Calculated properties

## Mo2C [Pbcn], Ge migration by the interstitial mechanism, axes a < c < b
r2SCAN results
Bader charge of Ge (at the transition state): -0.19 e
magnetic moment of Ge (at the transition state): 0 μB
relaxation volume (at the transition state): 17.0 Å³
shortest Ge-Mo distance (at the transition state): 2.25 Å
shortest Ge-C distance (at the transition state): 2.77 Å

## A-type lanthanum oxide, nitrogen replacing oxygen (N_{O}), net spin 1 μB at charge +2 and 0 μB at charge +1
DD-r2SCAN results
remark: one charge is never the lowest (negative U); the host also self-traps holes; such values missed their lab check
emission width at 0 K (hole capture at charge +1): 0.49 eV

## zircon-type hafnium silicate, aluminum–phosphorus complex (Al_{Si}–P_{Si}), charge +1, spin 1/2, about Cs symmetry, nucleus: Al with 4 O at 1.70 to 1.81 Å, part of the defect, 1.81 Å from the atom with the most spin
HSE06 results
remark: the isotropic part lacks core polarization
principal ²⁷Al hyperfine value (smallest in size): -19.0 MHz
principal ²⁷Al hyperfine value (middle in size): -22.9 MHz
principal ²⁷Al hyperfine value (largest in size): -23.8 MHz

## amorphous In-Ga-Zn oxide (In:Ga:Zn = 1:2:1), Zn atom (bonded to 4 O; 3.03 Å from the defect) at interstitial H (charge +1; as a hydroxyl; nearest metals Ga at 2.5 Å, In at 2.7 Å, In at 3.0 Å, Zn at 3.0 Å and Ga at 3.1 Å)
r2SCAN results
remark: such values missed their lab check; a learned potential made the glass; the sign means little, as η is near 1
quadrupole coupling C_Q of ⁶⁷Zn: -18.9 MHz
field-gradient asymmetry η: 0.96

## Cl diffusion along the fcc Ir Σ3[1-10](112) STGB
PBEsol results
remark: the same calculation in r2SCAN missed its lab check
segregation energy from its most stable site in bulk Ir (negative if bound): -1.61 eV

## (10-14) surface of MgCl2, reaction Mg(tfac)2* → Mg vacancy + Mg(tfac)2(g) (tfac = trifluoroacetylacetonate) at a top Mg atom (originally bonded to 5 Cl), 1.56 nm² cell
RPBE//r2SCAN+rVV10 results
remark: not checked against measurements
desorption energy of the etch product: -0.11 eV

## cadmoselite (cadmium selenide), rhenium replacing cadmium (Re_{Cd})
r2SCAN+rVV10 with HSE06 band edges results
remark: spin-orbit coupling matters here, and is left out; less sure for a partly filled d or f shell; a charge may not be stable
transition level above valence band (+3/+2): 0.28 eV
transition level below conduction band (+3/+2): 1.31 eV

## bare GaN(10-10), ordered monolayer of the thiol C11H24OS (R-SH → RS* + H*, R = 11-hydroxyundecyl, H* on a surface anion), 4.06 molecules per nm², 2 per cell
r2SCAN+rVV10 on rev-vdW-DF2 geometries results
remark: not checked against measurements
reaction energy per molecule (from the uncoated surface and the gas, negative if favourable): -3.91 eV

## polar orthorhombic hafnium oxide [Pca2_1, #29], titanium–yttrium complex (Ti_{Hf}–Y_{Hf}), charge 0, spin 1/2, about C1 symmetry, nucleus: Hf with 7 O at 2.08 to 2.20 Å, 2.13 Å from the atom with the most spin
r2SCAN on HSE06 geometries results
remark: hardly checked against measurements for such a metal; a lower, rearranged state exists; the electron may be partly the host's own; the isotropic part lacks core polarization
isotropic ¹⁷⁷Hf hyperfine coupling a: -17.2 MHz
axial ¹⁷⁷Hf hyperfine coupling b (A∥ = a + 2b): -0.47 MHz

## the gas-phase dissociative ionization e⁻ + TeH(NiPr2) → TeH⁺ + NiPr2 + 2 e⁻
CCSD(T)//ωB97X-D3(BJ) results
remark: not checked against measurements
thermochemical threshold energy at 0 K: 10.63 eV

## interstitially dissolved O in the subsurface region of NiSi(010) terminated by Ni and Si, axes b < a < c, the most weakly bound atom of an adsorbed layer of 10.4 O atoms/nm² (6 per cell), with the others left on the surface, most stable site 2.15 to 4.3 Å deep
rev-vdW-DF2 results
vibrational frequency of O in the fixed host (lowest of three modes): 380 cm⁻¹
vibrational frequency of O in the fixed host (middle of three modes): 487 cm⁻¹
vibrational frequency of O in the fixed host (highest of three modes): 595 cm⁻¹

## polar orthorhombic HfO2 (space group Pca2_1) with 6.25% of the cations replaced by La and 3.12% by W, stress-free, one quasi-random Hf29La2WO64 cell
LDA results
remark: not checked against measurements
Hill bulk modulus: 223 GPa
Hill shear modulus: 109 GPa